First-principles data

In5GaSe6 [Cm], sheet, 1 layer
functional: PBE+D3
remark: doubtful
electron affinity: 4.26 eV

Bi1 Nb1 O6 Sn2 [R3, no. 146], sheet, 1 layer
functional: HSE06@PBE
electron affinity: 2.12 eV

Hf2ZrS4Se2 [C2/m], sheet, 1 layer
functional: rev-vdW-DF2
electron affinity: 5.29 eV

ZrS2 (zirconium disulfide) [P6_3mc, no. 186], sheet, 2 layers
functional: DFT-LDA
remark: doubtful
electron affinity: 5.60 eV

(1 1 0) c-boron nitride surface, 6.4 Å film
functional: PW91
electron affinity: 4.33 eV
expt.: BN (cubic, F-43m): electron affinity = -0.3 eV

(11-20) As1 Bi1 Ga1 In1 surface [R3m, no. 160], 11.0 Å film
functional: GGA-PBEsol
electron affinity: 4.08 eV

Cs2O (caesium oxide) [R-3m, no. 166], (11-20) face, 4.3 Å film
functional: PBE+D3(BJ)
electron affinity: 1.35 eV
expt.: Cs2O (R-3m): electron affinity = 0.6 eV (n-type)

MgIn2Se4 (magnesium indium selenide) [R-3m, no. 166], sheet, 2 layers
functional: vdW-DF-cx
electron affinity: 4.78 eV

(1 1 0) zinc-blende magnesium telluride surface, 11.5 Å film
functional: DFT-LDA
electron affinity: 3.66 eV

(0 1 0) ordered PbS0.8Se0.2 surface [Immm, no. 71], 8.9 Å film
functional: HSE06@PBE
electron affinity: 3.34 eV

(0 0 1) rutile manganese(II) fluoride surface [P4_2/mnm, no. 136], 6.6 Å film
functional: WC
remark: not the ground state
electron affinity: 3.03 eV

(11-20) ordered K0.5Na0.5I surface [R-3m, no. 166], 9.4 Å film
functional: HSE
electron affinity: 1.82 eV

(1 0 0) Ge1 Si3 Sn2 surface [I-4m2, no. 119], 6.2 Å film, hydrogen-capped
functional: PW91
electron affinity: 3.52 eV

S7 Se1 Sn3 Ti1 [Cm, no. 8], sheet, 2 layers
functional: r2SCAN+rVV10
remark: doubtful
electron affinity: 6.03 eV

(0 0 1) rock-salt lead telluride surface [Fm-3m, no. 225], 19.3 Å film
functional: GGA-PBE
electron affinity: 3.61 eV
expt.: PbTe (Fm-3m): electron affinity = 4.6 eV

(11-20) ordered Ga0.5Al0.5P0.5Sb0.5 surface [R3m, no. 160], 8.3 Å film
functional: GGA-PBE
electron affinity: 4.05 eV